NaLiGa8 (C2/m), (010) surface, 6.3 Å film | AM05 | E_vac − EF: 3.73 eV
In2GaP3 (Imm2) | PBE+D3(BJ) (remark: doubtful: it includes the strain energy of another functional's geometry) | formation energy from the elements: -0.23 eV/atom
CdHgSeTe (Pmm2), neutral Se vacancy, 32-atom cell | DFT-r2SCAN | average outward breathing displacement of the defect's nearest neighbours: -0.074 Å | largest displacement of a host atom: 0.895 Å
orthorhombic lithium superoxide, (001) surface plane, 5.3 Å film | DFT-PBE | mean nearest-neighbour (NN) spacing: 1.548 Å | film thickness measured between the outermost atomic centers: 3.692 Å | shortest interatomic distance: 1.334 Å